With PBE+D3(BJ), we obtain for the (11-20) surface of Cd2Zn3S5 (R3m) (5.9 Å film) (remark: doubtful: it includes the strain energy of another functional's geometry) an E_surf of 0.59 J m⁻². With PET-OMAD-S (machine-learned potential), we obtain for the (001) facet of Ta2NbSi6 (C222) (19.8 Å thick) an E_surf of 2.29 J m⁻². With PW91, we obtain for Mg2SiGeO6 (R3) an average electron effective mass of 0.40 m_e. With DFT-PBEsol, we obtain for the Pb_Li defect (site 2 of 2) in monoclinic lithium zirconium oxide (C2/c) (1 of 12 replaced) (remark: doubtful: it includes the strain energy of another functional's geometry) a ΔE_sub of 6.25 eV. Calculations on a neutral S vacancy in a sheet of WSSe (36-atom cell) with DFT-PBEsol (remark: doubtful) yield an electron affinity of 3.75 eV. Calculations on a 2D sheet of 1T-SnSSe (1L nanosheet) with rev-vdW-DF2 yield an average electron effective mass of 0.35 m_e. Calculations on a (001) film of ZrO2 (about 8 Å thick, with Hf for the outermost Zr) with DFT (LDA) yield an electron affinity of 2.58 eV. Calculations on Ti substituting for Sc (site 1 of 2) in Sc3In2N5 (C2/m) (11.1% Ti) with DFT-PBE yield an a-axis lattice constant of 10.73 angstrom, a cell parameter along the b axis of 3.249 angstrom, a unit-cell edge length c of 7.937 angstrom, an average distance from the impurity site to the 6 nearest atoms of 2.190 angstrom and a per-atom volume change ΔV/V_0 of -0.926 %.